First-principles data

Crystal & Space group & System & Method & Remark & Isotropic ¹⁴N hyperfine coupling a [MHz] & Axial ¹⁴N hyperfine coupling b (A∥ = a + 2b) [MHz] & Quadrupole coupling eQVzz/h of ¹⁴N [MHz] & Field-gradient asymmetry η & Net spin on the atom (in its Voronoi cell) [electrons] & Net s spin on the atom (in its PAW sphere) [electrons] \\
\hline
Si2N2O & Cmc21 & vacancy of N, charge 0, spin 1/2, about C1 symmetry, nucleus: N with 3 Si at 1.71 to 1.72 Å, 4.67 Å from the atom with the most spin & HSE06 hybrid DFT & a lower, rearranged state exists; the state is in doubt & 13.0 & 2.74 & -1.84 & 0.19 & 0.051 & 0.005 \\